DFT results

When AlGaS2Te (space group P43, tetragonal) is calculated with LDA (remark: doubtful: it includes the strain energy of another functional's geometry), the energy relative to the Pmm2 order is 0.163 meV/atom. When CHf2N (space group I41/amd, tetragonal) is calculated with revTPSS (remark: doubtful: it includes the strain energy of another functional's geometry), the energy relative to the Pmm2 order is -9.013 meV/atom. We ran HSE06 on AlGaSSe2 (space group P1, triclinic) and found that its energy relative to the Pmm2 order is 0.829 meV/atom. When ordered YSc0.5Ga0.5N2 (space group C2, monoclinic) is calculated with MN15 (remark: doubtful: it includes the strain energy of another functional's geometry), the energy relative to the Pmm2 order is 24.02 meV/atom. When ordered Ga0.5In0.5P0.5As0.5 (space group I-4m2, tetragonal) is calculated with HSE06, the energy relative to the Pmm2 order is 9.833 meV/atom. We ran LDA on Ti2SSe3 (space group P21/m) (remark: doubtful: it includes the strain energy of another functional's geometry) and found that its energy relative to the Pmm2 order is -6.585 meV/atom. We ran RPA@PBEsol on B4Fe3Mn (space group Cm, monoclinic) (remark: doubtful: it includes the strain energy of another functional's geometry) and found that its energy relative to the Pmm2 order is 6.806 meV/atom. When BeSeTeZn (space group P2221, orthorhombic) is calculated with HISS (remark: doubtful: it includes the strain energy of another functional's geometry), the energy relative to the Pmm2 order is -1.131 meV/atom.